Simulation summary

1. HfSiO4 (I41/amd), P on Si's site next to a vacancy of Hf, charge -1, atom: Hf with 7 O at 1.96 to 2.22 Å, 3.6 Å from the defect: PBEsol ΔSCF on r²SCAN geometries (remark: such values missed their lab check, which had only other elements; the frozen core may make Hf's shifts 10 to 20% too large) core-level Hf 4f binding-energy shift (relative to the perfect crystal) -0.49 eV
2. (100)-oriented orthorhombic Hf₀.₅Zr₀.₅O₂ on amorphous SiO₂, Hf atom (bonded to 6 O at 1.94 to 2.54 Å and 1 H at 2.10 Å; bonded to the added H; 1.3 Å into the orthorhombic Hf0.5Zr0.5O2 from the interface) at an O vacancy with added H (charge -1; 0.3 Å into the amorphous SiO2 from the interface) in a stack: PBEsol ΔSCF on HSE06 geometries (remark: atoms' shifts narrowly missed their lab check; one small model of the interface; the alloy is an ordered stand-in; atoms move off their sites; the frozen core made Hf's shifts 21% too large in test molecules) core-level Hf 4f binding-energy shift (relative to the same atom without the defect) -0.63 eV, initial-state part of the Hf 4f shift (relative to the same atom without the defect) -0.38 eV, final-state (screening) part of the Hf 4f shift (relative to the same atom without the defect) -0.25 eV